Fe6NiPt in Cmmm / DFT (r2SCAN) / elastic modulus c44: 66.8 GPa / elastic modulus c55: 109 GPa / elastic modulus c66: 111 GPa
orthorhombic RuBr₃ (ruthenium tribromide) in Pmmn, orthorhombic / r2SCAN+rVV10 / elastic modulus c44: 10.5 GPa / elastic modulus c55: 4.3 GPa / elastic modulus c66: 4.5 GPa
Mg5ZnN4 in Pmmn / DFT (r2SCAN) / elastic modulus c44: 81.0 GPa / elastic modulus c55: 60.2 GPa / elastic modulus c66: 32.8 GPa
tetragonal Ca₅Ni₂As in I4/mcm, tetragonal / DFT (r2SCAN) / elastic modulus c11: 75.9 GPa / elastic modulus c12: 25.2 GPa / elastic modulus c13: 30.6 GPa / elastic modulus c33: 48.6 GPa / elastic modulus c44: 26.8 GPa / elastic modulus c66: 22.9 GPa